Q: What does DFT (r2SCAN) give for Hf substituting for In (site 2 of 3) in In₂Pt₃ (space group P6₃/mmc, no. 194) (1 out of 16)?
A: The a-axis lattice constant is 5.610 Å, the cell length c is 13.88 Å, the mean dopant–neighbour distance over the 6 closest atoms is 2.714 Å and the volumetric strain based on volume per atom is 0.236 %.

Task: estimate the vdW-DF3-opt1 result for CuIrCa₄(001) surface (space group C2/c, no. 15) (10.6 Å thick).
Answer: density of states N(E) averaged over approximately EF ± 0.2 eV 0.663 states/eV per atom